AgAuNiSn in No. 156, pressurized to 5 GPa by HSE06 => density of states within about 0.2 eV of the Fermi level 0.265 states/eV per atom
NiCu4Al2 in No. 107 by BEEF-vdW (remark: doubtful: the cells may differ in a second way, such as a distortion that only some of them made, so their differences needn't come from the stated change) => density of states within about 0.2 eV of the Fermi level 0.394 states/eV per atom
TaCu in No. 221 by PBEsol => density of states within about 0.2 eV of the Fermi level 0.484 states/eV per atom, shear modulus (Hill average) 39.18 GPa, Young's modulus (Hill average) 110.5 GPa, elastic constant C11 224.6 GPa, elastic constant C12 195.8 GPa, elastic constant C44 74.47 GPa
L12 TiIr3 in No. 221, pressurized to 8 GPa by r2SCAN => density of states within about 0.2 eV of the Fermi level 0.631 states/eV per atom, mean Fermi velocity 5.050 10⁵ m/s
VCo3 in No. 221, (111) biaxial strain, ε∥ = +3%, ε⊥ = 0 by r2SCAN => density of states within about 0.2 eV of the Fermi level 0.731 states/eV per atom, mean Fermi velocity 2.841 10⁵ m/s, energy relative to the unstrained cell 37.01 meV/atom, mean in-plane stress, positive in tension 17.42 GPa
BaBi2 in Cmcm by BLYP => density of states within about 0.2 eV of the Fermi level 0.368 states/eV per atom, energy relative to the P21/m structure 27.62 meV/atom
Sc3SiS2 in Immm, +1% biaxial strain in the (001) plane, other dimensions held by PBEsol => density of states within about 0.2 eV of the Fermi level 0.314 states/eV per atom, energy relative to the unstrained cell 2.574 meV/atom, mean in-plane stress, positive in tension 2.240 GPa
SiTe in Imma by r2SCAN+D3(BJ) => density of states within about 0.2 eV of the Fermi level 0.105 states/eV per atom
NbS in No. 187, under biaxial strain of +1.5% in the (0001) plane by r2SCAN => density of states within about 0.2 eV of the Fermi level 0.629 states/eV per atom, mean Fermi velocity 5.500 10⁵ m/s, energy relative to the unstrained cell 7.224 meV/atom, mean in-plane stress, positive in tension 4.682 GPa
Mn2AlZn in No. 123 by r2SCAN+SOC => density of states within about 0.2 eV of the Fermi level 0.552 states/eV per atom, largest spin moment on one atom 3.216 μB, largest orbital moment on one atom, in size 0.007 μB
Ru9Pt in No. 187 by N12 => density of states within about 0.2 eV of the Fermi level 0.897 states/eV per atom
ψ-Au3In2 by LDA => density of states within about 0.2 eV of the Fermi level 0.289 states/eV per atom
Hf2Zr2C3O in No. 166, pressurized to 10 GPa by PBEsol => density of states within about 0.2 eV of the Fermi level 0.286 states/eV per atom
Mn8Ge in No. 139, in the unit cell of Co8Ge by r2SCAN => density of states within about 0.2 eV of the Fermi level 1.079 states/eV per atom
Sc2InS in No. 166, -3% uniaxial strain parallel to [1-100] by LDA => density of states within about 0.2 eV of the Fermi level 0.490 states/eV per atom, mean Fermi velocity 4.039 10⁵ m/s, energy relative to the unstrained cell 5.972 meV/atom, uniaxial stress, positive in tension -3.244 GPa
LaIrAs in No. 109, ε = -4.5% along [100], all other strain components zero by v2-sregTM (remark: doubtful: the average over energy may be far from the value at the Fermi level itself, and can even change the other way) => density of states within about 0.2 eV of the Fermi level 0.543 states/eV per atom